| Formula | Space group | Method | Remark | Result | observed |
|---|---|---|---|---|---|
| MgCoF6 | P-31c | r²SCAN+U | - | K$_{0}$ 51 GPa | - |
| C$_{5}$H$_{5}$BF$_{3}$NO | P$\bar{1}$ | r²SCAN+rVV10 | - | shear elastic modulus 5.7 GPa; tensile modulus 15.2 GPa; Poisson coefficient 0.32; theoretical density 1.79 g/cm^3; K 13.8 GPa; A$_{U}$ 5.3 | - |
| Sr-Ni-Rh compound SrNi$_{2}$Rh$_{3}$ | P6/mmm | r²SCAN | - | reflectance at 450 nm 70 %; reflectance at 550 nm 72 %; reflectance at 633 nm 70 %; reflectance at 650 nm 71 % | - |
| magnesium silicide | P4/nmm | r²SCAN | - | K$_{0}$ 57 GPa | Mg2Si (Fm-3m): bulk modulus = 55 GPa (Voigt average from measured stiffnesses) |
| Mg$_{2}$VO$_{4}$ (magnesium vanadium oxide) | I4$_{1}$/amd | r²SCAN+U | - | magnitude of C$_{Q}$(V) 11.1 MHz; max. NQR freq. (V) 2.37 MHz; oxygen electric field gradient (V$_{zz}$) 4.48 ×10²¹ V/m²; EFG asymmetry parameter η at the O site 0.77; magnitude of C$_{Q}$(O) 2.77 MHz; max. NQR freq. (O) 0.763 MHz | - |
| SmTaO4 | C2/c | r²SCAN | 4f levels left out | formation energy relative to the convex hull 0.0 meV atom⁻¹; theoretical density 8.51 g/cm^3; formation energy per atom including spin-orbit coupling -3.515 eV per atom | density = 8.55 g/cm³ (X-ray diffraction) |
| Na$_{2}$Cu$_{2}$PuSe$_{4}$ (sodium copper plutonium selenide) | C2/m | r²SCAN | - | barycentre of the filled part of the Se 4p band referenced to the Fermi energy -2.97 eV | - |
| Fe6ErGe6 | P6/mmm, No. 191 | r²SCAN | - | CIELAB lightness L* 76; color coordinate a* -1; yellowness (b*) 4; metric chroma C*$_{ab}$ 4 | - |
| La-Rh-In compound La$_{3}$Rh$_{4}$In$_{2}$ | C2/m | r²SCAN | - | avg. Bader charge (La) 1.40 e; avg. Bader charge (Rh) -1.08 e; avg. Bader charge (In) 0.07 e | - |
| Y-Sn compound Y$_{3}$Sn$_{4}$ | Cmcm | r²SCAN | - | ħω_p 2.87 eV; rms band velocity at the Fermi level 5.16 ×10⁵ m/s; ρ$_{0λ}$ product 32.3 ×10⁻¹⁶ Ω m²; minimum plasma frequency 2.48 eV; ħω_p (max) 3.16 eV; product of resistivity and electron mean free path along the most favourable axis 27.2 ×10⁻¹⁶ Ω m² | - |
| Cs2PtU3O12 | R-3m | r²SCAN | - | E$_{form}$ -2.69 eV per atom | - |
| WCrMnGa | F-43m | r²SCAN | - | minimum chromium–gallium bond distance d$_{min}$ 2.57 angstrom; minimum tungsten–chromium bond distance d$_{min}$ 2.57 angstrom; minimum tungsten–manganese bond distance d$_{min}$ 2.57 angstrom | - |
| La$_{5}$Ge$_{2}$As | I4/mcm | r²SCAN | - | La 5d partial density of states at the Fermi level per eV per La atom 0.81; La 4f partial density of states at the Fermi level per eV per La atom 0.078; Ge 4s partial density of states at the Fermi level per eV per Ge atom 0.011; Ge 4p partial density of states at the Fermi level per eV per Ge atom 0.14; As 4s partial density of states at the Fermi level per eV per As atom 0.011; As 4p partial density of states at the Fermi level per eV per As atom 0.088 | - |
| Y3Ni2Sn4 | C2/m | r²SCAN | - | second-order elastic constant C$_{44}$ 44.4 GPa; second-order elastic constant C$_{55}$ 29.7 GPa; second-order elastic constant C$_{66}$ 64.7 GPa; second-order elastic constant C$_{15}$ -1.3 GPa; second-order elastic constant C$_{25}$ 11.9 GPa; second-order elastic constant C$_{35}$ -13.6 GPa | - |
| La2IrAg | P21/m | r²SCAN | - | real relative permittivity (n² − k²) at 633 nm 3.5; imaginary relative permittivity (2nk) at 633 nm 17 | - |
| Sr-Ca-La-Ni compound SrCaLa$_{2}$Ni | P4/mmm | r²SCAN | - | resistivity × MFP, worst axis 22.9 ×10⁻¹⁶ Ω m² | - |
| Y$_{3}$SnCN | P$\bar{3}$m1 | r²SCAN | - | transport spin polarization P$_{t}$ 2 % | - |
| Na$_{2}$FeH$_{2}$F$_{8}$ | C2/m | HSE06 | - | theoretical energy gap 2.66 eV | - |
| Rb2SrSnO4 | I-4 | r²SCAN | - | average electron effective mass 0.44 m_e | - |
| ZnInAlTe$_{4}$ (zinc indium aluminum telluride) | I$\bar{4}$ | r²SCAN+rVV10 shifted to the HSE06 gap | - | theoretical absorption edge offset above E$_{g}$ 0.32 eV; direct optical absorption onset E$_{onset}$ at 10 μm⁻¹ 2.64 eV; coefficient of direct absorption for 589 nm light 0.00 per μm; photovoltaic efficiency limit of a 0.5 μm film from direct optical transitions 14.9 % | - |
| Y2Fe2Ir3B4 | Fmmm | r²SCAN | - | mean atoms-in-molecules (AIM) basin volume for Y 14.6 Å^3; mean atoms-in-molecules (AIM) basin volume for Fe 12.2 Å^3; mean atoms-in-molecules (AIM) basin volume for Ir 19.9 Å^3; mean atoms-in-molecules (AIM) basin volume for B 8.7 Å^3 | - |
| C11H13ClN2O5S | P-1 | r²SCAN+rVV10 | - | E$_{form}$ -0.24 eV per atom | - |
| Sc-In-Al compound Sc$_{2}$InAl | I4/mmm | r²SCAN | - | Sc 3d partial density of states at the Fermi level per eV per Sc atom 0.78; In 5s partial density of states at the Fermi level per eV per In atom 0.007; In 5p partial density of states at the Fermi level per eV per In atom 0.20; Al 3p partial density of states at the Fermi level per eV per Al atom 0.18 | - |
| VO(SO$_{4}$)·3H$_{2}$O | P2$_{1}$/c | r²SCAN+U+rVV10 | - | mean atoms-in-molecules (AIM) basin volume for V 7.5 Å^3; mean atoms-in-molecules (AIM) basin volume for H 1.6 Å^3; mean atoms-in-molecules (AIM) basin volume for S 3.4 Å^3; mean atoms-in-molecules (AIM) basin volume for O 16.0 Å^3 | - |